GeP2Se6 in R3 | r²SCAN+rVV10 | electron occupation of the 4s subshell per germanium atom 1.4 | centroid of the occupied Ge 4s PDOS (E_VBM = 0) -8.91 eV | electron occupation of the 4p subshell per germanium atom 2.2 | electron occupation of the 3p subshell per phosphorus atom 3.1 | electron occupation of the 4p subshell per selenium atom 4.3 | centroid of the occupied Se 4p PDOS (E_VBM = 0) -2.35 eV
C₁₄H₁₁Cl₂NO in P1̄ | r²SCAN+rVV10 | electron occupation of the 2p subshell per nitrogen atom 3.7 | centroid of the occupied N 2p PDOS (E_VBM = 0) -5.61 eV | electron occupation of the 3p subshell per chlorine atom 5.1 | centroid of the occupied Cl 3p PDOS (E_VBM = 0) -3.98 eV
Gd₈Rh₅C₁₂ (gadolinium rhodium carbide) in C2/m | r²SCAN | electron occupation of the 2p subshell per carbon atom 3.1 | carbon 2p band centre (filled states only, Fermi level at zero) -5.12 eV
La₂PtIn intermetallic in Cmcm | r²SCAN | electron occupation of the 5s subshell per indium atom 1.3 | indium 5s band centre (filled states only, Fermi level at zero) -5.31 eV | electron occupation of the 5p subshell per indium atom 2.0 | indium 5p band centre (filled states only, Fermi level at zero) -1.56 eV
Ga₄SnSe₇ (gallium tin selenide) in Pc | r²SCAN+rVV10 | electron occupation of the 4s subshell per gallium atom 1.0 | centroid of the occupied Ga 4s PDOS (E_VBM = 0) -7.02 eV | electron occupation of the 4p subshell per gallium atom 1.7 | electron occupation of the 5s subshell per tin atom 1.9 | centroid of the occupied Sn 5s PDOS (E_VBM = 0) -5.13 eV | electron occupation of the 5p subshell per tin atom 1.7
Na₂Au₂Zn intermetallic in Immm | r²SCAN | electron occupation of the 5d subshell per gold atom 9.8 | gold 5d band centre (filled states only, Fermi level at zero) -4.64 eV | electron occupation of the 3d subshell per zinc atom 10 | zinc 3d band centre (filled states only, Fermi level at zero) -7.62 eV
BaAuScTe₃ (barium gold scandium telluride) in Pnma | r²SCAN+rVV10 | electron occupation of the 5s subshell per tellurium atom 1.8 | centroid of the occupied Te 5s PDOS (E_VBM = 0) -11.30 eV | electron occupation of the 5p subshell per tellurium atom 4.9 | centroid of the occupied Te 5p PDOS (E_VBM = 0) -2.80 eV
Co₂NiSi₂ (cobalt nickel silicide) in Pmma | r²SCAN | electron occupation of the 3d subshell per cobalt atom 8.0 | cobalt 3d band centre (filled states only, Fermi level at zero) -2.22 eV | electron occupation of the 3d subshell per nickel atom 8.9 | nickel 3d band centre (filled states only, Fermi level at zero) -2.15 eV | electron occupation of the 3p subshell per silicon atom 2.9 | silicon 3p band centre (filled states only, Fermi level at zero) -4.45 eV
Ba2InAlO5 in Imma | r²SCAN | electron occupation of the 3p subshell per aluminum atom 0.8 | centroid of the occupied Al 3p PDOS (E_VBM = 0) -3.66 eV | electron occupation of the 2p subshell per oxygen atom 5.2 | centroid of the occupied O 2p PDOS (E_VBM = 0) -2.18 eV
C₉H₁₄N₄NiS₄ in P1̄ | r²SCAN+rVV10 | electron occupation of the 1s subshell per hydrogen atom 0.6 | centroid of the occupied H 1s PDOS (E_VBM = 0) -5.86 eV | electron occupation of the 3p subshell per sulfur atom 4.0 | centroid of the occupied S 3p PDOS (E_VBM = 0) -3.29 eV
LaCoSb₂ (lanthanum cobalt antimonide) in I4/mmm | r²SCAN | electron occupation of the 5d subshell per lanthanum atom 2.2 | lanthanum 5d band centre (filled states only, Fermi level at zero) -2.69 eV | electron occupation of the 4f subshell per lanthanum atom 0.2 | lanthanum 4f band centre (filled states only, Fermi level at zero) -1.48 eV | electron occupation of the 3d subshell per cobalt atom 7.9 | cobalt 3d band centre (filled states only, Fermi level at zero) -1.99 eV
Mg2IrAl3 in R-3m | r²SCAN | electron occupation of the 5d subshell per iridium atom 8.4 | iridium 5d band centre (filled states only, Fermi level at zero) -3.36 eV | electron occupation of the 3p subshell per aluminum atom 2.7 | aluminum 3p band centre (filled states only, Fermi level at zero) -4.09 eV
Rh4CuGe2 in R-3m | r²SCAN | electron occupation of the 4p subshell per germanium atom 2.7 | germanium 4p band centre (filled states only, Fermi level at zero) -4.26 eV
Zr₄PtGa₃ intermetallic in Pmm2 | r²SCAN | electron occupation of the 4d subshell per zirconium atom 3.0 | zirconium 4d band centre (filled states only, Fermi level at zero) -1.86 eV | electron occupation of the 5d subshell per platinum atom 8.8 | platinum 5d band centre (filled states only, Fermi level at zero) -4.19 eV | electron occupation of the 4s subshell per gallium atom 1.1 | gallium 4s band centre (filled states only, Fermi level at zero) -6.68 eV
Y₂CoInC (yttrium cobalt indium carbide) in P4/mmm | r²SCAN | electron occupation of the 4d subshell per yttrium atom 2.1 | yttrium 4d band centre (filled states only, Fermi level at zero) -2.56 eV | electron occupation of the 3d subshell per cobalt atom 7.6 | cobalt 3d band centre (filled states only, Fermi level at zero) -3.00 eV | electron occupation of the 5s subshell per indium atom 1.2 | indium 5s band centre (filled states only, Fermi level at zero) -6.08 eV
MoFeIr₂ intermetallic in I4/mmm | r²SCAN | electron occupation of the 4d subshell per molybdenum atom 5.2 | molybdenum 4d band centre (filled states only, Fermi level at zero) -3.32 eV | electron occupation of the 3d subshell per iron atom 6.6 | iron 3d band centre (filled states only, Fermi level at zero) -3.07 eV | electron occupation of the 5d subshell per iridium atom 7.9 | iridium 5d band centre (filled states only, Fermi level at zero) -3.48 eV
La₂Pt₃Si (lanthanum platinum silicide) in Pmm2 | r²SCAN | electron occupation of the 5d subshell per lanthanum atom 2.0 | lanthanum 5d band centre (filled states only, Fermi level at zero) -3.01 eV | electron occupation of the 4f subshell per lanthanum atom 0.2 | lanthanum 4f band centre (filled states only, Fermi level at zero) -2.35 eV | electron occupation of the 5d subshell per platinum atom 9.0 | platinum 5d band centre (filled states only, Fermi level at zero) -3.48 eV
Ba₃EuPa₂O₉ (barium europium protactinium oxide) in C2 | r²SCAN | electron occupation of the 6d subshell per protactinium atom 1.6 | centroid of the occupied Pa 6d PDOS (E_VBM = 0) -6.24 eV | electron occupation of the 5f subshell per protactinium atom 1.5 | centroid of the occupied Pa 5f PDOS (E_VBM = 0) -5.00 eV | electron occupation of the 2p subshell per oxygen atom 4.8 | centroid of the occupied O 2p PDOS (E_VBM = 0) -5.22 eV
Li₂CdSb (lithium cadmium antimonide) in Fm3̄m | r²SCAN | electron occupation of the 4d subshell per cadmium atom 10 | cadmium 4d band centre (filled states only, Fermi level at zero) -9.57 eV | electron occupation of the 5s subshell per antimony atom 1.7 | antimony 5s band centre (filled states only, Fermi level at zero) -9.74 eV | electron occupation of the 5p subshell per antimony atom 4.5 | antimony 5p band centre (filled states only, Fermi level at zero) -2.98 eV
C14H16N2 in P21/c | r²SCAN+rVV10 | electron occupation of the 2p subshell per carbon atom 2.8 | centroid of the occupied C 2p PDOS (E_VBM = 0) -5.41 eV | electron occupation of the 1s subshell per hydrogen atom 0.7 | centroid of the occupied H 1s PDOS (E_VBM = 0) -6.41 eV | electron occupation of the 2p subshell per nitrogen atom 3.6 | centroid of the occupied N 2p PDOS (E_VBM = 0) -5.45 eV
Y₂Ag₂Ga₃ intermetallic in Cmcm | r²SCAN | electron occupation of the 4p subshell per gallium atom 2.5 | gallium 4p band centre (filled states only, Fermi level at zero) -2.40 eV
MgCl₂·H₂O in Pnma | r²SCAN+rVV10 | electron occupation of the 2p subshell per oxygen atom 5.1 | centroid of the occupied O 2p PDOS (E_VBM = 0) -3.69 eV | electron occupation of the 1s subshell per hydrogen atom 0.3 | centroid of the occupied H 1s PDOS (E_VBM = 0) -6.58 eV | electron occupation of the 3p subshell per chlorine atom 5.7 | centroid of the occupied Cl 3p PDOS (E_VBM = 0) -1.09 eV
ZnMo₂O₇ (zinc molybdenum oxide) in P2₁ | r²SCAN | electron occupation of the 3d subshell per zinc atom 9.9 | centroid of the occupied Zn 3d PDOS (E_VBM = 0) -4.11 eV | electron occupation of the 4d subshell per molybdenum atom 3.4 | centroid of the occupied Mo 4d PDOS (E_VBM = 0) -3.69 eV | electron occupation of the 2p subshell per oxygen atom 4.8 | centroid of the occupied O 2p PDOS (E_VBM = 0) -2.11 eV
Cl4 H18 N6 O8 Rb1 Ru1 in R3̄ | r²SCAN+rVV10 | electron occupation of the 4p subshell per rubidium atom 6.0 | centroid of the occupied Rb 4p PDOS (E_VBM = 0) -9.39 eV | electron occupation of the 4d subshell per ruthenium atom 6.4 | centroid of the occupied Ru 4d PDOS (E_VBM = 0) -1.70 eV | electron occupation of the 2p subshell per oxygen atom 4.7 | centroid of the occupied O 2p PDOS (E_VBM = 0) -4.24 eV
BaAu₂GaSn intermetallic in I4̄m2 | r²SCAN | electron occupation of the 5p subshell per barium atom 6.0 | barium 5p band centre (filled states only, Fermi level at zero) -13.61 eV | electron occupation of the 5d subshell per gold atom 9.6 | gold 5d band centre (filled states only, Fermi level at zero) -4.82 eV | electron occupation of the 4s subshell per gallium atom 1.5 | gallium 4s band centre (filled states only, Fermi level at zero) -5.76 eV
Li2AuGe in F-43m | r²SCAN | electron occupation of the 5d subshell per gold atom 9.7 | gold 5d band centre (filled states only, Fermi level at zero) -5.03 eV | electron occupation of the 4s subshell per germanium atom 1.6 | germanium 4s band centre (filled states only, Fermi level at zero) -8.68 eV | electron occupation of the 4p subshell per germanium atom 3.6 | germanium 4p band centre (filled states only, Fermi level at zero) -2.93 eV
AgZnFeF6 in P-31c | r²SCAN+U | electron occupation of the 4d subshell per silver atom 9.9 | centroid of the occupied Ag 4d PDOS (E_VBM = 0) -0.59 eV | electron occupation of the 3d subshell per zinc atom 10 | centroid of the occupied Zn 3d PDOS (E_VBM = 0) -4.59 eV | electron occupation of the 3d subshell per iron atom 5.5 | centroid of the occupied Fe 3d PDOS (E_VBM = 0) -6.96 eV
GdNpRu2 in P4/mmm | r²SCAN | electron occupation of the 5f subshell per neptunium atom 4.0 | neptunium 5f band centre (filled states only, Fermi level at zero) -1.21 eV | electron occupation of the 4d subshell per ruthenium atom 7.2 | ruthenium 4d band centre (filled states only, Fermi level at zero) -2.30 eV
PaS₃ (protactinium sulfide) in P2₁/m | r²SCAN+rVV10 | electron occupation of the 6d subshell per protactinium atom 2.7 | electron occupation of the 5f subshell per protactinium atom 1.6 | centroid of the occupied Pa 5f PDOS (E_VBM = 0) -1.60 eV | electron occupation of the 3p subshell per sulfur atom 4.2 | centroid of the occupied S 3p PDOS (E_VBM = 0) -2.38 eV
Sr2IrPdIn4 in Amm2 | r²SCAN | electron occupation of the 5p subshell per indium atom 2.3 | indium 5p band centre (filled states only, Fermi level at zero) -2.61 eV
Rb₂TlHoF₆ (rubidium thallium holmium fluoride) in I4/m | r²SCAN | electron occupation of the 5d subshell per holmium atom 1.1 | centroid of the occupied Ho 5d PDOS (E_VBM = 0) -3.17 eV | electron occupation of the 2p subshell per fluorine atom 5.7 | centroid of the occupied F 2p PDOS (E_VBM = 0) -2.58 eV
F5 Rb1 Te1 in Pnma | r²SCAN | electron occupation of the 4p subshell per rubidium atom 6.0 | centroid of the occupied Rb 4p PDOS (E_VBM = 0) -7.64 eV | electron occupation of the 5s subshell per tellurium atom 1.6 | centroid of the occupied Te 5s PDOS (E_VBM = 0) -7.44 eV | electron occupation of the 5p subshell per tellurium atom 1.5 | centroid of the occupied Te 5p PDOS (E_VBM = 0) -4.45 eV